DFT results

Q: What does DFT-PBE give for Si-site Sb in rutile-type silicon(IV) oxide (1 in 8) (remark: doubtful)?
A: The substitution energy is 7.44 eV.

Q: What does DFT-r2SCAN give for Ge-site Ga in monoclinic TiVSiGe (space group Pm) (under -0.8% of biaxial strain in the (010) plane (on the ordered crystal's own axes), 1 in 6) (remark: doubtful: it includes the strain energy of another functional's geometry)?
A: The substitution energy is -0.15 eV.

Q: What does MACE-MPA-0 (machine-learned potential) give for Ta-site Ti in orthorhombic ordered Ta0.5Nb0.5P (space group Imm2) (1 in 9)?
A: The substitution energy is -0.54 eV.

Q: What does MACE-MPA-0 (machine-learned potential) give for Hf substituting for Y (site 1 of 2) in Y2Ni2SiTe (space group R3m) (1 in 8)?
A: The substitution energy is 0.21 eV.